Calculated properties

TaNbGa2 (Pmc21) was studied in r²SCAN, where its E<sub>form</sub> equals -0.33 eV/atom.
C<sub>17</sub>H<sub>10</sub>FN<sub>3</sub>O<sub>2</sub> (#2) was studied in r²SCAN+rVV10, where its E<sub>form</sub> equals -0.10 eV/atom.
Within r²SCAN, BaPd6As4 (P-6m2) is found to have an E<sub>form</sub> of -0.51 eV/atom.
CaPbMnCl<sub>6</sub> (#163) was studied in r²SCAN+U+rVV10, where its E<sub>form</sub> equals -1.89 eV/atom.
La<sub>2</sub>AlSi<sub>3</sub> (#44) was studied in r²SCAN, where its E<sub>form</sub> equals -0.72 eV/atom.
VGaAl<sub>2</sub> (#119) was studied in r²SCAN, where its E<sub>form</sub> equals -0.30 eV/atom.
Within r²SCAN, KSr<sub>3</sub>BiO<sub>6</sub> (#167) is found to have an E<sub>form</sub> of -2.27 eV/atom.
Within r²SCAN, orthorhombic Cl₆Li₂Pt (Pnnm) is found to have an E<sub>form</sub> of -1.29 eV/atom.
Within r²SCAN+U, Ni3Mn2Nb(PO4)6 (P1) is found to have an E<sub>form</sub> of -2.17 eV/atom.
Ca<sub>3</sub>Au<sub>2</sub>Zn (#123) was studied in r²SCAN, where its E<sub>form</sub> equals -0.61 eV/atom.
Within r²SCAN, YMgPd<sub>2</sub> (#225) is found to have an E<sub>form</sub> of -0.79 eV/atom.
C16H24CoN6O12 (P-1) was studied in r²SCAN+rVV10, where its E<sub>form</sub> equals -0.55 eV/atom.